We ran PBEsol at r2SCAN's lattice on S on O's site next to Sc on Hf's site in monoclinic HfO2 (space group P21/c) (charge +3, at a 3-fold site of O, C1 symmetry) and found that its average S–O bond length over 2 bonds to the defect S is 1.664 Å.